DFT results

- orthorhombic Zr-Zn-Al compound Zr2Zn3Al3 (space group Pmmm, orthorhombic), under biaxial strain of -1.5% in the (100) plane: GAM electronic density of states near the Fermi level (within about 0.2 eV) 0.311 states/eV per atom, energy relative to the unstrained structure 5.925 meV per atom, mean in-plane stress (negative in compression) -3.609 GPa
- tetragonal indium tin arsenide (InSnAs) (space group I4mm, tetragonal): HSE06 hybrid DFT electronic density of states near the Fermi level (within about 0.2 eV) 0.400 states/eV per atom, mean carrier speed at the Fermi energy 11.55 10⁵ m/s
- orthorhombic Ru-Cu-Ag compound Ru4Cu3Ag2 (space group Imm2, orthorhombic): DFT (PBEsol) electronic density of states near the Fermi level (within about 0.2 eV) 0.937 states/eV per atom
- cubic W-Ni compound W7Ni (space group Im-3m, cubic): r2SCAN meta-GGA electronic density of states near the Fermi level (within about 0.2 eV) 0.582 states/eV per atom
- orthorhombic scandium bismuth telluride (Sc5BiTe4) (space group Immm, orthorhombic): BLYP electronic density of states near the Fermi level (within about 0.2 eV) 0.877 states/eV per atom
- TiW7 (space group P4/mmm): DFT (PBEsol) electronic density of states near the Fermi level (within about 0.2 eV) 0.386 states/eV per atom
- tetragonal sodium tungsten oxide (Na3WO4) (space group I-42m, tetragonal): r2SCAN meta-GGA electronic density of states near the Fermi level (within about 0.2 eV) 0.455 states/eV per atom
- tetragonal uranium cobalt germanide (UCo2Ge2) (space group I4/mmm, tetragonal), +2.4% (001) biaxial strain, out-of-plane dimension fixed: HSE06 hybrid DFT electronic density of states near the Fermi level (within about 0.2 eV) 0.339 states/eV per atom, spin polarization P close to the Fermi level 41.66 %, maximum spin magnetic moment on a single atom 2.546 μ_B
- rhombohedral Pt-Ag compound PtAg (space group R-3m, rhombohedral): r2SCAN meta-GGA electronic density of states near the Fermi level (within about 0.2 eV) 0.618 states/eV per atom, mean carrier speed at the Fermi energy 5.850 10⁵ m/s
- rhombohedral hafnium titanium niobium nitride (Hf2Ti2NbN5) (space group R-3m, rhombohedral), under biaxial strain of +2.4% in the (0001) plane: DFT-LDA electronic density of states near the Fermi level (within about 0.2 eV) 0.374 states/eV per atom
- cubic Hf-Sn compound Hf3Sn (space group Pm-3n, cubic): r2SCAN meta-GGA electronic density of states near the Fermi level (within about 0.2 eV) 1.144 states/eV per atom, isotropic shear modulus μ (Hill approximation) 42.71 GPa, Hill-averaged Young's modulus 114.4 GPa, elastic tensor component C11 232.9 GPa, elastic tensor component C12 60.87 GPa, elastic tensor component C44 25.63 GPa
- Nb3Zn2 (space group I4/mmm), on the lattice of Nb3Au2: DFT (PBEsol) electronic density of states near the Fermi level (within about 0.2 eV) 0.829 states/eV per atom
- cubic Cr-Au compound Cr3Au (space group Pm-3n, cubic): PBEsol+SOC electronic density of states near the Fermi level (within about 0.2 eV) 1.161 states/eV per atom
- Nb4W2CoCu (space group R-3m): r2SCAN+rVV10 electronic density of states near the Fermi level (within about 0.2 eV) 0.680 states/eV per atom, spin polarization P close to the Fermi level 25.58 %, maximum spin magnetic moment on a single atom 1.627 μ_B
- WNi4Ag3 (space group I4/mmm): HSEsol electronic density of states near the Fermi level (within about 0.2 eV) 0.381 states/eV per atom
- rhombohedral cobalt palladium platinum sulfide (CoPd2PtS6) (space group R-3, rhombohedral), keeping the CoPd2PtSe6 lattice: MGGAC electronic density of states near the Fermi level (within about 0.2 eV) 0.558 states/eV per atom
- hexagonal gadolinium gold germanide (GdAuGe) (space group P63/mmc, hexagonal): r2SCAN meta-GGA electronic density of states near the Fermi level (within about 0.2 eV) 0.303 states/eV per atom, spin polarization P close to the Fermi level 71.31 %, maximum spin magnetic moment on a single atom 6.807 μ_B
- trigonal CHfNbSb (space group P-3m1, trigonal): r2SCAN meta-GGA electronic density of states near the Fermi level (within about 0.2 eV) 0.390 states/eV per atom
- tetragonal AuCuIn2O2Se2 (space group P-4m2, tetragonal): DFT (PBEsol) electronic density of states near the Fermi level (within about 0.2 eV) 0.289 states/eV per atom
- tetragonal calcium chromium oxide (Ca2CrO4) (space group I4/mmm, tetragonal), shear strain of +1.5% between the [110] and [001] directions: r2SCAN meta-GGA electronic density of states near the Fermi level (within about 0.2 eV) 0.354 states/eV per atom, spin polarization P close to the Fermi level 100 %, maximum spin magnetic moment on a single atom 1.942 μ_B, energy relative to the unstrained structure 0.746 meV per atom, shear stress 1.360 GPa
- Pt3Cu4Sn (space group C2/m), on the lattice of Pt3Pd4Sn: HSE12s electronic density of states near the Fermi level (within about 0.2 eV) 0.235 states/eV per atom
- tetragonal Ru-Fe-Ga compound RuFe3Ga4 (space group P4/mmm, tetragonal): DFT-LDA electronic density of states near the Fermi level (within about 0.2 eV) 1.067 states/eV per atom, spin polarization P close to the Fermi level -54.96 %, maximum spin magnetic moment on a single atom 0.766 μ_B
- Ag2Cu2Al (space group Imm2), -2% uniaxial strain along [100]: DFT-LDA electronic density of states near the Fermi level (within about 0.2 eV) 0.268 states/eV per atom
- 1T-TaTe2 (space group P-3m1): TPSS electronic density of states near the Fermi level (within about 0.2 eV) 0.612 states/eV per atom, mean carrier speed at the Fermi energy 4.985 10⁵ m/s